Calculated properties

At the HSE06 level, a substitutional manganese impurity at the gallium site next to a nitrogen-site vacancy in Ga1 N1 shows a net spin moment (charge +3) of 4 μB, a net spin moment (charge +2) of 3 μB, a net spin moment (charge +1) of 4 μB, a net spin moment (charge 0) of 5 μB and a net spin moment (charge -1) of 4 μB. According to r2SCAN, a neutral phosphorus-site vacancy in O9 P2 Se2 (Cc, no. 9) (lattice site 4a (0.07 0.19 0.58), μ_P at the P-rich limit) has a unrelaxed formation energy of 15.16 eV and a change of net moment of 1 μB. According to r2SCAN, the (100) face of In2 Li1 Ru1 (Fm-3m, no. 225) (half a plane of In termination above LiRu) has a work function of 3.59 eV. At the r2SCAN+rVV10 level, Ge1 I6 Np1 (C2/m, no. 12) shows an energy of formation of -0.78 eV per atom.